DFT results

Task: estimate the r2SCAN meta-GGA result for Ni3MgLa2Sb4 (P-4m2).
Answer: ρλ along the worst axis 39.5 ×10⁻¹⁶ Ω m²